DFT results

MS2 gives Na3GaI4 (I4/mmm, no. 139) (+3% uniaxial strain along [110], other dimensions held) a theoretical energy band gap of 2.41 eV. B1WC predicts that Ru2Al3Ga (C2) has a theoretical energy band gap of 0.81 eV. M06-SX predicts that ScSb (P213) (remark: doubtful) has a theoretical energy band gap of 0.44 eV. DD-r²SCANH predicts that Y2C3N6 (C2/m, no. 12) (+1.2% biaxial strain in the (001) plane) has a theoretical energy band gap of 4.36 eV. DFT (LDA) gives TiW2AlC2 (P6_3/mmc, no. 194) (+3% biaxial strain in the (0001) plane) a theoretical energy band gap of 0.00 eV. DFT (r2SCAN) gives FeCr2S4 (Fd-3m, no. 227) (-0.5% uniaxial strain along [001]) a theoretical energy band gap of 0.00 eV. MS-PBEl gives CaCrCoC2 (I-4m2, no. 119) a theoretical energy band gap of 0.00 eV. hybrid DFT (HSE06) predicts that PtPd2In (P4/mmm, no. 123) has a theoretical energy band gap of 0.00 eV. hybrid DFT (HSE06) gives WSi (P4/nmm, no. 129) a theoretical energy band gap of 0.00 eV. GW (G₀W₀@PBE) gives PdSBr (C2/m, no. 12) (-1.5% biaxial strain in the (001) plane) a theoretical energy band gap of 1.41 eV. r²SCAN+D3(BJ) predicts that 36H-SiC (P3m1, no. 156) has a theoretical energy band gap of 2.20 eV. As measured, SiC (hexagonal, P63mc) has a band gap of 3.0 eV (293 K). r²SCANh gives Li2HPS4 (P1, no. 1) (-3% uniaxial strain along [100], other dimensions held) a theoretical energy band gap of 3.61 eV. hybrid DFT (HSE06) gives ThCu2Sb2 (P-3m1) (+2.25% biaxial strain in the (0001) plane) a theoretical energy band gap of 0.00 eV. r²SCAN0 gives CO2 (Pbcn) (-1.5% biaxial strain in the (100) plane) a theoretical energy band gap of 9.49 eV. DFT (PBEsol) predicts that SrSbS4 (P-1, no. 2) (-1.5% biaxial strain in the (001) plane) has a theoretical energy band gap of 0.67 eV. WC predicts that Ni3Te4 (R-3m, no. 166) (at 5 GPa) has a theoretical energy band gap of 0.00 eV. hybrid DFT (HSE06) gives BaRuN3 (C2/m, no. 12) a theoretical energy band gap of 0.71 eV. hybrid DFT (HSE06) predicts that Fe6InGe (P4/mmm, no. 123) (+1.5% shear strain between [110] and [001]) (remark: doubtful: it relaxed to a cell whose proportions differ from the given one's by over 8%) has a theoretical energy band gap of 0.00 eV. PBEsol+D3 gives Al4P2AsSb (P3m1) a theoretical energy band gap of 0.35 eV. hybrid DFT (HSE06) predicts that PtCd3 (I4/mmm, no. 139) has a theoretical energy band gap of 0.00 eV. GW (G₀W₀@r²SCAN) gives layered perovskite Sr2Nb2O7 (Cmc2_1, no. 36) (-4.5% biaxial strain in the (001) plane) a theoretical energy band gap of 4.90 eV. In the lab, unstrained Sr2Nb2O7 (layered perovskite, Cmc21) shows a band gap of 3.9 eV. GW (G₀W₀@r²SCAN) gives C10H5Cl2NO2 (P-1, no. 2) (at 1 GPa) a theoretical energy band gap of 4.98 eV. DFT (r2SCAN) predicts that CaF2-type PtAl2 (+1% uniaxial strain along [111]) has a theoretical energy band gap of 0.00 eV. Experiment gives unstrained PtAl2 (Fm-3m) a band gap of 0 eV (a metal, no gap). rev-vdW-DF2 gives GeTe2 (P2_1/c, no. 14) (on the lattice of SiTe2) a theoretical energy band gap of 0.00 eV. Experiment gives GeTe2 (cubic) an optical gap of 0.7 eV (film, annealed at 200 °C, crystallised, some Te-Te bonds, Tauc plot). HSE06+D3 predicts that beta-acetonitrile (C2H3N) has a theoretical energy band gap of 8.22 eV. DFT (PBEsol) predicts that HfZr6N7 (R-3m) (at 12 GPa) has a theoretical energy band gap of 0.00 eV. HSE06+D3 gives CSe2 (P4_2/mnm, no. 136) (+2.25% shear strain between [110] and [001]) a theoretical energy band gap of 3.26 eV. SOGGA gives MgFeCl6 (R-3, no. 148) (spins alternating (10-10) planes) a theoretical energy band gap of 0.00 eV. GW (G₀W₀@HSE06) predicts that MgZn5S4Se2 (P3m1) (at 4 GPa) has a theoretical energy band gap of 3.50 eV. DFT (r2SCAN) gives Pd3In2Sn3 (R-3m, no. 166) (at 5 GPa) a theoretical energy band gap of 0.00 eV. DFT (r2SCAN) predicts that HfV2C2 (P3m1, no. 156) (on the lattice of HfTi2C2) has a theoretical energy band gap of 0.00 eV. SCAN predicts that TiMo7 (P4/mmm) has a theoretical energy band gap of 0.00 eV.